Simulation summary

1. zinc monoxide, substitutional carbon on the oxygen site, charge +1, spin 3/2, about C3v symmetry, nucleus: Zn with 4 O at 1.97 Å, 3.24 Å from the atom with the most spin: HSE06 hybrid DFT (remark: this charge is never the stable one) zinc-67 nuclear quadrupole coupling constant (NQCC) -0.68 MHz, integrated spin magnetization in the atom's Voronoi volume -0.001 electrons, s-orbital spin population in the atom's PAW sphere -0.002 electrons, net p-electron spin within the atom's projector augmented-wave sphere -0.002 electrons, d-projected spin magnetization within the atom's PAW sphere 0.001 electrons
2. InGaZnO4 (P2/m), Hf on In's site next to a vacancy of Ga, Ga and Zn ordered in rows, charge -1, spin 1/2, on the In site with 6 O at a mean 2.19 Å, about C1 symmetry, nucleus: Zn with 4 O at 1.95 to 2.00 Å, 1.96 Å from the atom with the most spin, the lower in isotropic coupling's size of 2 such: DD-PBE0 on HSE06 geometries zinc-67 nuclear quadrupole coupling constant (NQCC) 11.4 MHz, integrated spin magnetization in the atom's Voronoi volume 0.007 electrons